When W16Zr7BiO64 [R3] is calculated with r2SCAN meta-GGA, the enthalpy of formation is -2.56 eV/atom.
We ran r2SCAN meta-GGA on the (0001) facet of Ti4Au2N3 [P-3m1] (slab: large) and found that its r²SCAN ΔE_ads(F) is 0.06 eV.